Ni(dmap)2/SiH₃Cl thermal ALD of NiSi on Ni/Si-terminated NiSi(010) (b < a < c setting) (doses: 10 Pa for 2 s then 100 Pa for 10 s, with 5 s purges, dmap: 1-dimethylamino-2-propoxide) was studied in a mean-field microkinetic model on r2SCAN+rVV10//rev-vdW-DF2 (worse than guessing on published processes) (remark: this model missed its lab check; growth from the precursor alone may be false; the precursor already loosens a ligand as it lands; the model has no sink for the precursor's carbon, so any that stays limits growth; some by-products' volatility is assumed; saturation is unsure, as dense layers rebuild the surface; unlimited, CVD-like growth from an endless supply of gas, off the film's composition, with solid C favoured; the amount may depend on the film's assumed reach), where its net growth per cycle (GPC) of Ni at 200 °C equals 31 atoms/nm², its net growth per cycle (GPC) of Si at 200 °C equals 62 atoms/nm², its net growth per cycle (GPC) of Ni at 300 °C equals 58 atoms/nm², its net growth per cycle (GPC) of Si at 300 °C equals 120 atoms/nm², its net growth per cycle (GPC) of Ni at 400 °C equals 75 atoms/nm² and its net growth per cycle (GPC) of Si at 400 °C equals 150 atoms/nm².

Within a mean-field microkinetic model on RPBE//rev-vdW-DF2 (worse than guessing on published processes), thermal ALD of Ni on an Ni(111) substrate with sequential NiCp2, O₂ and H₂ exposures in that order (doses: 10 Pa for 2 s then 100 Pa for 10 s then 100 Pa for 10 s, with 5 s purges) (remark: this model missed its lab check; the model has no sink for the precursor's carbon, so any that stays limits growth; no growth of Ni; that may be false, as this functional puts deposition too far uphill) is found to have a net growth per cycle (GPC) of Ni at 100 °C of 0.00 atoms/nm², a net growth per cycle (GPC) of Ni at 200 °C of 0.00 atoms/nm², a net growth per cycle (GPC) of Ni at 300 °C of 0.00 atoms/nm² and a net growth per cycle (GPC) of Ni at 400 °C of 0.00 atoms/nm².